DFT results

Formula, Space group, System, Method, Remark, Result
thorium silicide (Th₃Si₂), "P4/mbm, #127", "(100)-plane biaxial strain: +2%, cell clamped out of plane", DFT-PBEsol, -, wavenumber of the lowest-lying optical phonon at the Brillouin zone centre (negative if imaginary) 63.29 cm^-1
HfSiC₂, "P6₃mc, #186", +0.5% (101̄0) biaxial strain, DFT-r2SCAN, -, wavenumber of the lowest-lying optical phonon at the Brillouin zone centre (negative if imaginary) 50.21 cm^-1; mean clamped-ion dielectric constant 10.88; polarization-averaged long-wavelength refractive index 3.298
IrRh intermetallic, "P4/mmm, #123", "(001)-plane biaxial strain: -2.25%, cell clamped out of plane", PET-OMAD-S (machine-learned potential), -, wavenumber of the lowest-lying optical phonon at the Brillouin zone centre (negative if imaginary) 196.7 cm^-1
Mo₆RuNi intermetallic, "Pm3̄, #200", uniaxial strain ε = -4.5% along [001], DFT-PBEsol, -, calculated energy gap 0.0 eV
sodium iron fluoride (Na₃Fe₂F₇), "I4/mmm, #139", -, PBE+U, -, unit-cell parameter a 4.173 Å; c-axis lattice parameter 19.48 Å
K2BiNbO6, P4/mmm, -, SevenNet-0 (machine-learned potential), -, stiffness matrix element C44 61.56 GPa
niobium hafnium oxide (NbHf₃O₈), "P2/m, #10", uniaxial strain ε = +2% along [010], DFT-PBE, -, mean atomic volume 13 Å³/atom
CuAu-I Ga₀.₅Al₀.₅As, -, "under uniaxial strain of +2% in the [001] direction, other dimensions fixed", HSE06@PBE, -, calculated energy gap 1.7 eV
ordered Mg₀.₆Zn₀.₄O, "R3̄m, #166", under 8 GPa, DFT-PBE, -, directionally averaged hole effective mass (harmonic mean) 1.183 m_0
indium manganese bromide (InMnBr₃), "R3m, #160", -, DFT-PBE, not the ground state; doubtful: it includes the strain energy of another functional's geometry, heat of formation -0.8 eV/atom
AlBN₂, "C2/m, #12", -, rVV10, -, unit-cell parameter a 13.74 Å; unit-cell parameter b 2.772 Å; c-axis lattice parameter 5.018 Å; calculated density 2.390 g/cm³; mean NN distance 1.541 Å; interaxial angle β in the conventional cell 106.8 °
Hf2SnSiO8, I-4m2, +2% biaxial strain in the (001) plane, MACE-MPA-0 (machine-learned potential), -, mean atomic volume 13 Å³/atom